crystal, space group, experiment, method, remark, E_f [eV atom⁻¹]
Fe5 Ni1 Te6, "P-3m1, no. 164", -, r²SCAN, doubtful: it includes the strain energy of another functional's geometry, 0.08
In4 Mg1 O1 P4, "P-43m, no. 215", -, GGA-PBEsol, -, 0.07
Ru6 Si4 Sr1 Ti1, "P6/mmm, no. 191", -, GGA-PBEsol, -, -0.31
beta-Zr2N2S, -, -, GGA-PBE, doubtful, -1.74
Se1 Zn1, "Fm-3m, no. 225", Se1 Zn1 (F-43m): formation enthalpy -159.1 kJ/mol (298 K), PBE+D3(BJ), -, -0.43
Nb2 Si4 Ta1 V1, "Pmm2, no. 25", -, GGA-PBE, -, -0.32
PdNiGeSi, Pm, -, SevenNet-0 (machine-learned potential), -, -0.46
Bi4 Ca1 Fe2 Sr1, "P4mm, no. 99", -, GGA-PBE, not the ground state, -0.18
Mo8 N5, "Cmmm, no. 65", -, r²SCAN, doubtful: it includes the strain energy of another functional's geometry, -0.37
Mo1 Re1 S4, "P-6m2, no. 187", -, rev-vdW-DF2, -, -0.74
Ga1 In7 Se7 Te1, "P3m1, no. 156", -, rev-vdW-DF2, -, -0.45
Co2 Fe2 Ge2 Pr1, "Pnnm, no. 58", -, GGA-PBE, -, -0.30